Computed values

## CaGe2IrMn (I-4m2), Ni-for-Ir substitution (NiIr), 20% Ni-doped
vdW-DF2 results
D(E) averaged from about 0.4 eV below to about 0.4 eV above EF: 0.573 states/eV per atom
spin polarization near EF: -25.61 %
total spin magnetic moment of the cell: 11.52 μ_B
maximum local spin moment: 2.402 μ_B

## Sc2Ir3Ga (P-3m1), In substituting for Ga, 1 in 6
HISS results
remark: doubtful
D(E) averaged from about 0.4 eV below to about 0.4 eV above EF: 0.054 states/eV per atom

## Au5Cu2Ni2 (Imm2)
OFR2 results
D(E) averaged from about 0.4 eV below to about 0.4 eV above EF: 0.711 states/eV per atom

## Ag3Hf2Pd (P4mm)
HSE06 results
D(E) averaged from about 0.4 eV below to about 0.4 eV above EF: 0.304 states/eV per atom

## In2Al (Fddd), neutral Al-on-In antisite (13-fold site), 36-atom cell
PBEsol results
D(E) averaged from about 0.4 eV below to about 0.4 eV above EF: 0.449 states/eV per atom

## AgBiSTe (P4/nmm)
r²SCAN results
D(E) averaged from about 0.4 eV below to about 0.4 eV above EF: 0.222 states/eV per atom

## HfSnZr (P31m), Na-for-Hf substitution (NaHf), on 1 of 9 sublattice sites
r2SCAN+D3(BJ)+SOC results
D(E) averaged from about 0.4 eV below to about 0.4 eV above EF: 0.625 states/eV per atom

## AlAu2CaGa (P4/nmm)
r2SCAN+D3(BJ) results
D(E) averaged from about 0.4 eV below to about 0.4 eV above EF: 0.386 states/eV per atom

## Ti6PdAu (Pm-3)
HSE06 results
D(E) averaged from about 0.4 eV below to about 0.4 eV above EF: 0.805 states/eV per atom

## D019 Ir3W (P63/mmc)
HSE12s results
D(E) averaged from about 0.4 eV below to about 0.4 eV above EF: 0.456 states/eV per atom

## CrN4Ti3 (Pmmm), neutral Ti monovacancy (VTi) (site 1 of 2), simulation box of 32 atoms
HSE06 results
D(E) averaged from about 0.4 eV below to about 0.4 eV above EF: 0.217 states/eV per atom
spin polarization near EF: -44.85 %
total spin magnetic moment of the cell: 9.836 μ_B
maximum local spin moment: 2.453 μ_B

## tetragonal IrV, Ge-for-Ir substitution (Ge_Ir), on 1 of 16 sublattice sites
HSE12s results
D(E) averaged from about 0.4 eV below to about 0.4 eV above EF: 0.544 states/eV per atom

## Ti3NbIr4Co4 (Imm2)
HSE06 results
D(E) averaged from about 0.4 eV below to about 0.4 eV above EF: 0.417 states/eV per atom

## Si8Ti7V (Pmmm), Hf-for-Ti substitution (Hf_Ti) (site 5 of 5), 7.14% Hf-doped
HISS+SOC results
D(E) averaged from about 0.4 eV below to about 0.4 eV above EF: 0.391 states/eV per atom

## Ba3Co4Rh4Sn8Sr (I4mm)
r2SCAN+rVV10 results
D(E) averaged from about 0.4 eV below to about 0.4 eV above EF: 0.795 states/eV per atom
enthalpy of mixing ΔH_mix from the P4/nmm end members BaRhCoSn2 and SrRhCoSn2: 1.518 meV/atom

## BaCa2Mg2In2 (R-3m), Pb substituting for In, 1 in 8
HSE06 results
D(E) averaged from about 0.4 eV below to about 0.4 eV above EF: 0.338 states/eV per atom

## fluorite-type CoSi2 (Fm-3m), Ir substituting for Co, 1 in 8
r2SCAN+rVV10 results
D(E) averaged from about 0.4 eV below to about 0.4 eV above EF: 0.331 states/eV per atom

## CuHf3 (P4/mmm), Zr-for-Hf substitution (ZrHf) (13-fold site), on 1 of 24 sublattice sites
PBEsol results
D(E) averaged from about 0.4 eV below to about 0.4 eV above EF: 0.868 states/eV per atom

## Fe4WZn (F-43m)
OFR2 results
D(E) averaged from about 0.4 eV below to about 0.4 eV above EF: 0.742 states/eV per atom
spin polarization near EF: 3.65 %
maximum local spin moment: 1.871 μ_B

## MgNi2Zr (P4/mmm)
r²SCAN results
D(E) averaged from about 0.4 eV below to about 0.4 eV above EF: 0.723 states/eV per atom

## CuPt5 (Cmmm), neutral Pt monovacancy (VPt) (site 1 of 3), simulation box of 36 atoms
r²SCAN results
D(E) averaged from about 0.4 eV below to about 0.4 eV above EF: 1.021 states/eV per atom

## AlPdPt6 (P4/mmm), Co-for-Pd substitution (CoPd), on 1 of 4 sublattice sites
HSE03 results
D(E) averaged from about 0.4 eV below to about 0.4 eV above EF: 0.687 states/eV per atom
spin polarization near EF: -2.61 %
total spin magnetic moment of the cell: 4.708 μ_B
maximum local spin moment: 2.562 μ_B

## Sc2Sn3Bi (I41/amd), neutral Sc interstitial, 24-atom cell
OFR2 results
D(E) averaged from about 0.4 eV below to about 0.4 eV above EF: 0.508 states/eV per atom

## AgLaMg2 (F-43m), Au-for-Mg substitution (AuMg) (next to 4 Ag and 4 Mg), on 1 of 16 sublattice sites
HISS results
D(E) averaged from about 0.4 eV below to about 0.4 eV above EF: 0.495 states/eV per atom